DFT results

PbSSeSn (space group P3m1, #156) / PET-OMAD-S (machine-learned potential) / formation energy from the elements: -0.44 eV per atom